{"formula": "Pd5AgGe2", "sg": "Immm", "xc": "r2SCAN meta-GGA", "plasma frequency [eV]": 4.52, "rms Fermi velocity [×10⁵ m/s]": 5.95, "resistivity times mean free path [×10⁻¹⁶ Ω m²]": 15.9, "lowest plasma frequency [eV]": 4.11, "highest plasma frequency [eV]": 4.79, "resistivity times mean free path along best axis [×10⁻¹⁶ Ω m²]": 13.5}
{"formula": "ScHf2Ru3", "sg": "P4/mmm, No. 123", "xc": "r2SCAN meta-GGA", "plasma frequency [eV]": 5.41, "rms Fermi velocity [×10⁵ m/s]": 7.97, "resistivity times mean free path [×10⁻¹⁶ Ω m²]": 13.9, "lowest plasma frequency [eV]": 5.31, "highest plasma frequency [eV]": 5.46, "resistivity times mean free path along best axis [×10⁻¹⁶ Ω m²]": 13.6}
{"formula": "Ti6NiRh5", "sg": "Immm, No. 71", "xc": "r2SCAN meta-GGA", "plasma frequency [eV]": 3.79, "rms Fermi velocity [×10⁵ m/s]": 2.70, "resistivity times mean free path [×10⁻¹⁶ Ω m²]": 10.8, "lowest plasma frequency [eV]": 3.20, "highest plasma frequency [eV]": 4.73, "resistivity times mean free path along best axis [×10⁻¹⁶ Ω m²]": 6.92}
{"formula": "La11Au4Al9", "sg": "Cmmm", "xc": "r2SCAN meta-GGA", "plasma frequency [eV]": 2.35, "rms Fermi velocity [×10⁵ m/s]": 3.18, "resistivity times mean free path [×10⁻¹⁶ Ω m²]": 30.3, "lowest plasma frequency [eV]": 1.62, "highest plasma frequency [eV]": 3.32, "resistivity times mean free path along best axis [×10⁻¹⁶ Ω m²]": 16.1}
{"formula": "YCo2SiC", "sg": "Cmcm", "xc": "r2SCAN meta-GGA", "plasma frequency [eV]": 3.12, "rms Fermi velocity [×10⁵ m/s]": 3.75, "resistivity times mean free path [×10⁻¹⁶ Ω m²]": 20.2, "lowest plasma frequency [eV]": 2.74, "highest plasma frequency [eV]": 3.36, "resistivity times mean free path along best axis [×10⁻¹⁶ Ω m²]": 17.7}
{"formula": "LaIrPtGa5", "sg": "Imm2, No. 44", "xc": "r2SCAN meta-GGA", "plasma frequency [eV]": 4.66, "rms Fermi velocity [×10⁵ m/s]": 7.13, "resistivity times mean free path [×10⁻¹⁶ Ω m²]": 17.3, "lowest plasma frequency [eV]": 3.75, "highest plasma frequency [eV]": 5.13, "resistivity times mean free path along best axis [×10⁻¹⁶ Ω m²]": 14.3}
{"formula": "NiPd2Cu6", "sg": "C2/m, No. 12", "xc": "r2SCAN meta-GGA", "plasma frequency [eV]": 5.23, "rms Fermi velocity [×10⁵ m/s]": 6.02, "resistivity times mean free path [×10⁻¹⁶ Ω m²]": 11.9, "lowest plasma frequency [eV]": 4.31, "highest plasma frequency [eV]": 6.03, "resistivity times mean free path along best axis [×10⁻¹⁶ Ω m²]": 9.69}
{"formula": "NbZnAl", "sg": "Amm2, No. 38", "xc": "r2SCAN meta-GGA", "plasma frequency [eV]": 2.66, "rms Fermi velocity [×10⁵ m/s]": 4.37, "resistivity times mean free path [×10⁻¹⁶ Ω m²]": 31.7, "lowest plasma frequency [eV]": 2.34, "highest plasma frequency [eV]": 3.14, "resistivity times mean free path along best axis [×10⁻¹⁶ Ω m²]": 25.0}
{"formula": "Ni5Ir", "sg": "C2/m, No. 12", "xc": "r2SCAN meta-GGA", "plasma frequency [eV]": 5.07, "rms Fermi velocity [×10⁵ m/s]": 3.18, "resistivity times mean free path [×10⁻¹⁶ Ω m²]": 8.16, "lowest plasma frequency [eV]": 4.71, "highest plasma frequency [eV]": 5.47, "resistivity times mean free path along best axis [×10⁻¹⁶ Ω m²]": 7.05}
{"formula": "Gd3Mn2C6", "sg": "P6_3/m, No. 176", "xc": "r2SCAN meta-GGA", "plasma frequency [eV]": 2.30, "rms Fermi velocity [×10⁵ m/s]": 3.52, "resistivity times mean free path [×10⁻¹⁶ Ω m²]": 35.2, "lowest plasma frequency [eV]": 1.86, "highest plasma frequency [eV]": 2.49, "resistivity times mean free path along best axis [×10⁻¹⁶ Ω m²]": 30.5}
{"formula": "Hf2PdPt3", "sg": "P4mm, No. 99", "xc": "r2SCAN meta-GGA", "plasma frequency [eV]": 4.46, "rms Fermi velocity [×10⁵ m/s]": 4.83, "resistivity times mean free path [×10⁻¹⁶ Ω m²]": 13.4, "lowest plasma frequency [eV]": 3.81, "highest plasma frequency [eV]": 4.75, "resistivity times mean free path along best axis [×10⁻¹⁶ Ω m²]": 12.4}
{"formula": "MgZr5Ru4", "sg": "P4/mmm, No. 123", "xc": "r2SCAN meta-GGA", "plasma frequency [eV]": 2.75, "rms Fermi velocity [×10⁵ m/s]": 4.42, "resistivity times mean free path [×10⁻¹⁶ Ω m²]": 32.7, "lowest plasma frequency [eV]": 1.72, "highest plasma frequency [eV]": 3.13, "resistivity times mean free path along best axis [×10⁻¹⁶ Ω m²]": 25.8}
{"formula": "Mg6RuTe2", "sg": "P-62m, No. 189", "xc": "r2SCAN meta-GGA", "plasma frequency [eV]": 1.71, "rms Fermi velocity [×10⁵ m/s]": 3.62, "resistivity times mean free path [×10⁻¹⁶ Ω m²]": 64.9, "lowest plasma frequency [eV]": 1.68, "highest plasma frequency [eV]": 1.75, "resistivity times mean free path along best axis [×10⁻¹⁶ Ω m²]": 64.9}
{"formula": "Ti5NbZn2", "sg": "I4/mmm", "xc": "r2SCAN meta-GGA", "plasma frequency [eV]": 3.33, "rms Fermi velocity [×10⁵ m/s]": 2.56, "resistivity times mean free path [×10⁻¹⁶ Ω m²]": 12.3, "lowest plasma frequency [eV]": 2.34, "highest plasma frequency [eV]": 3.73, "resistivity times mean free path along best axis [×10⁻¹⁶ Ω m²]": 9.96}
{"formula": "La6Rh3P", "sg": "P2_1/m, No. 11", "xc": "r2SCAN meta-GGA", "plasma frequency [eV]": 1.53, "rms Fermi velocity [×10⁵ m/s]": 2.19, "resistivity times mean free path [×10⁻¹⁶ Ω m²]": 50.3, "lowest plasma frequency [eV]": 1.36, "highest plasma frequency [eV]": 1.75, "resistivity times mean free path along best axis [×10⁻¹⁶ Ω m²]": 40.3}
{"formula": "CuMg6CoO8", "sg": "P4/mmm, No. 123", "xc": "r2SCAN+U", "plasma frequency [eV]": 1.77, "rms Fermi velocity [×10⁵ m/s]": 4.35, "resistivity times mean free path [×10⁻¹⁶ Ω m²]": 70.5, "lowest plasma frequency [eV]": 0.51, "highest plasma frequency [eV]": 2.14, "resistivity times mean free path along best axis [×10⁻¹⁶ Ω m²]": 48.6}